formula, space group, system, theory, remark, result
In₃La, Pm-3m, geometry optimized at the r²SCAN level, r²SCAN + Boltzmann transport with a constant relaxation time, this method missed its lab check on Hall coefficients for a constant mean free path; the mean Hall coefficient's sign depends on the scattering that is assumed, ordinary weak-field Hall coefficient at 295 K (negative if electron-like) -3.28 ×10⁻¹⁰ m³/C
PdCd, P4/mmm, r2SCAN structure, HSE06 + Boltzmann transport with a constant relaxation time, the same calculation in r2SCAN missed its lab check on Hall coefficients for a constant mean free path; the mean Hall coefficient's sign depends on the scattering that is assumed, ordinary weak-field Hall coefficient at 295 K (negative if electron-like) (field along a) -0.493 ×10⁻¹⁰ m³/C; ordinary weak-field Hall coefficient at 295 K (negative if electron-like) (field along c) 0.969 ×10⁻¹⁰ m³/C; ordinary weak-field Hall coefficient at 295 K (negative if electron-like) (averaged over directions) -0.006 ×10⁻¹⁰ m³/C